crystal  space group  functional  remark  result
BaSn$_{3}$O$_{4}$  P$\bar{6}$2c  r²SCAN  -  rms displacement along one axis at 298 K (Ba) 0.103 Å; rms displacement along one axis at 298 K (Sn) 0.095 Å; rms displacement along one axis at 298 K (O) 0.112 Å
Ba$_{3}$NbAs$_{3}$O  Pnma  r²SCAN+rVV10  -  rms displacement at 298 K (Ba, a) 0.108 Å; rms displacement at 298 K (Ba, b) 0.113 Å; rms displacement at 298 K (Ba, c) 0.113 Å; rms displacement at 298 K (Nb, a) 0.085 Å; rms displacement at 298 K (Nb, b) 0.096 Å; rms displacement at 298 K (Nb, c) 0.091 Å
Ba$_{2}$MgAsP  Cmc2$_{1}$  r²SCAN+rVV10 and r²SCAN  signs depend on the cell's orientation  piezoelectric stress coefficient (e15) -0.02 C/m²; piezoelectric stress coefficient (e24) -0.38 C/m²; piezoelectric stress coefficient (e31) 0.09 C/m²; piezoelectric stress coefficient (e32) -0.32 C/m²; piezoelectric stress coefficient (e33) 0.32 C/m²
PdRhF$_{6}$  P2$_{1}$/c  r²SCAN and HSE06  -  electronic permittivity 4.83; ionic permittivity 2.30; refractive index 2.20; birefringence 0.226; reflectance below the gap 0.140; electronic polarisability 13.4 Å³ per formula unit